First-principles data

sulvanite Cu3VS4 (space group P-43m) by Boltzmann equation in r2SCAN -> share of the lattice thermal conductivity that is tunnelling between modes at 300 K by the Boltzmann equation in r2SCAN 1.21 %, ratio of the best direction's lattice thermal conductivity to the worst's at 300 K by the Boltzmann equation in r2SCAN 1.00, lattice thermal conductivity in its worst direction at 300 K by the Boltzmann equation in r2SCAN 8.70 W/(m K), mean width of the phonons, as a share of their frequency, at 300 K by the Boltzmann equation in r2SCAN 1.71 %, mean lattice thermal conductivity in r2SCAN at 300 K 8.7 W/(m K)
SbSc3Se2 (space group C2/c), (10-1)-oriented surface by r²SCAN -> work function 3.4 eV